[HSE06 hybrid DFT] GaIrLaN in P4/nmm, tetragonal: electronic density of states near the Fermi level (within about 0.2 eV) = 0.210 states/eV per atom
[PET-OMat-S (machine-learned potential)] AuMnTiHf in P4mm, tetragonal: frequency of the lowest Γ-point optical mode (negative values denote imaginary frequencies) = 69.61 cm⁻¹
[DFT (PBEsol)] NiSbAs in Pmn21: volume per atom = 18.2 Å³/atom
[r2SCAN meta-GGA] ZrPt5As in P4/mmm: ΔHf = -0.76 eV/atom
[AM05] Ta2SrBaN2O4 in I4mm, tetragonal (remark: doubtful): mean clamped-ion dielectric constant = 5.835, directionally averaged long-wavelength refractive index = 2.416
[DFT (PBEsol)] Li2NaPBr6 in R-3, rhombohedral (remark: without LO-TO splitting): ω_max(Γ) = 347 cm⁻¹
[DFT-LDA] Cu3S2Se in R3m: ΔHf = -0.22 eV/atom
[DFT-LDA] Cu7Pd in Fm-3m, cubic: ΔHf = -0.04 eV/atom
[TASK] CdLuPO in R-3m, rhombohedral: hole eff. mass (directional harmonic avg.) = 0.431 m_e
[r2SCAN meta-GGA] V6N in P-31m, trigonal: ΔHf = -0.32 eV/atom
[DFT (PBEsol)] Ag2In2Zr2Te5Se in Pm: calculated E_gap = 0.00 eV
[BLYP] CaZnGa2Al in I-4m2, +1.5% biaxial strain in the (001) plane: volume per atom = 21.3 Å³/atom
[DFT-LDA] Zr3Te2S2Se2 in Cm: ΔHf = -1.36 eV/atom
[r2SCAN+rVV10] BaSrGe4As4 in P2/m, on the lattice of BaSrGe4P4: frequency of the lowest Γ-point optical mode (negative values denote imaginary frequencies) = 68.79 cm⁻¹
[r2SCAN meta-GGA] YSF in Pnma, orthorhombic: maximum phonon frequency at Γ (simulation cell) = 466.7 cm⁻¹
[HSE06 hybrid DFT] rock-salt HfC in Fm-3m, +2% biaxial strain in the (111) plane: frequency of the lowest Γ-point optical mode (negative values denote imaginary frequencies) = 374.6 cm⁻¹